When V_O near the interface of amorphous HfO2 deposited on monolayer MoS2 (2.1 Å into the amorphous HfO2 from interface 1, total charge +1, reaction: H in the O vacancy → the vacancy + H on a nearby anion) is calculated with r2SCAN+rVV10 + transition-state theory with a kT/h prefactor (remark: one path at one site in one model; may include a change elsewhere in the stack; not checked against measurements), the log10(k_forward [s⁻¹]), ZPE included, at 125 °C is -17.5 and the log10(k_forward [s⁻¹]), ZPE included, at 400 °C is -4.9.
When an undercoordinated As with two Ga neighbours and one As neighbour near the Al2O3/GaAs(001) interface with an As-terminated GaAs (1.6 Å into the GaAs from interface 2, the lower As-terminated (001) face of GaAs against Al2O3, total charge 0, reaction: As-H + H′2 → As-H′ + HH′) is calculated with HISS + transition-state theory with a kT/h prefactor (remark: one path at one site in one model; an end point may not be fully relaxed; more than one step, with one saddle converged; the path dips below its start; not checked against measurements), the log10(k_forward [s⁻¹]), ZPE included, at 125 °C is 1.5 and the log10(k_forward [s⁻¹]), ZPE included, at 400 °C is 6.4.
When oxygen vacancy near the a-La2O3/a-SiO2 interface (1.2 Å into the amorphous SiO2 from interface 1, total charge 0, reaction: Si-Si + H2O → Si-OH + H-Si) is calculated with r2SCAN + transition-state theory with a kT/h prefactor (remark: one path at one site in one model; a route with other bond changes is lower; the reactants have a lower arrangement; not checked against measurements), the log10(k_forward [s⁻¹]), ZPE included, at 125 °C is -5.6 and the log10(k_forward [s⁻¹]), ZPE included, at 400 °C is 2.2.
When three-coordinated Ge defect (2 × Ge, 1 × O neighbors) near the interface of Ge(001) with HfO2 (0.4 Å into the Ge from interface 2, the lower (001) face of Ge against HfO2, total charge 0, reaction: Ge-H → bare Ge + H on a nearby anion) is calculated with HISS + transition-state theory with a kT/h prefactor (remark: one path at one site in one model; not checked against measurements), the log10(k_forward [s⁻¹]), ZPE included, at 125 °C is 10.0, the log10(k_forward [s⁻¹]), ZPE included, at 400 °C is 11.4, the base-10 logarithm of the reverse rate constant (s⁻¹) including zero-point energy at 125 °C is 0.7 and the base-10 logarithm of the reverse rate constant (s⁻¹) including zero-point energy at 400 °C is 5.9.